We ran HSE06 hybrid DFT on the intermetallic NiCu(100) surface (Pnma) (slab thickness = 10.5 Å) (remark: doubtful) and found that its spin polarisation in the vicinity of the Fermi level is -19.38 %. When the Cu2Sb-type MnAlGe(100) surface (P4/nmm) (slab thickness = 3.8 Å) is calculated with DFT (PBEsol) (remark: doubtful), the spin polarisation in the vicinity of the Fermi level is -43.61 %. We ran EV93 on the ErPdAsP(100) surface (P4/nmm) (slab thickness = 3.9 Å) and found that its spin polarisation in the vicinity of the Fermi level is -79.18 % and its maximum spin magnetic moment on a single atom is 2.523 μ_B. We ran DFT (PBEsol) on the intermetallic Hf5Fe4Al(101) surface (P4/mmm) (slab thickness = 12.2 Å) (remark: doubtful) and found that its spin polarisation in the vicinity of the Fermi level is -1.93 %. When RbMnVBr6 (P312) is calculated with r2SCAN meta-GGA, the spin polarisation in the vicinity of the Fermi level is 100 % and the maximum spin magnetic moment on a single atom is 4.563 μ_B. When S substituting for O (next to 2 Sc, 1 V and 1 Zn) in ScZnVO4 (Imma) (1 in 16) is calculated with r2SCAN meta-GGA, the spin polarisation in the vicinity of the Fermi level is 99.96 %, the total spin moment per cell is 8 μ_B and the maximum spin magnetic moment on a single atom is 1.666 μ_B. We ran r2SCAN meta-GGA on Mn substituting for Sc in ScAl2Si2 (P-3m1) (7.14% Mn) and found that its spin polarisation in the vicinity of the Fermi level is -3.74 %, its total spin moment per cell is 4.257 μ_B and its maximum spin magnetic moment on a single atom is 4.045 μ_B. When a neutral Co vacancy in calcium cobalt phosphide CaCo4P2 (P42/mnm) (periodic cell with 28 atoms) is calculated with HSE06 hybrid DFT, the spin polarisation in the vicinity of the Fermi level is 32.83 % and the maximum spin magnetic moment on a single atom is 1.951 μ_B.